Computed values

compound & case & method & remark & net Rh gain per ALD cycle at a substrate temperature of 100 °C [atoms/nm²] \\
\hline
Rh(acac)3-based thermal ALD of rhodium on rhodium (211) with N2H4 as the reactant gas & doses: 10 Pa for 2 s then 100 Pa for 10 s, with 5 s purges, acac: acetylacetonate & a mean-field microkinetic model on rev-vdW-DF2 (worse than guessing on published processes) & this model missed its lab check; every site acts as a step edge in the model; the model has no sink for the precursor's carbon, so any that stays limits growth; no growth of Rh, with solid C favoured; that may be false, as this functional puts deposition too far uphill; not yet steady & 0.00 \\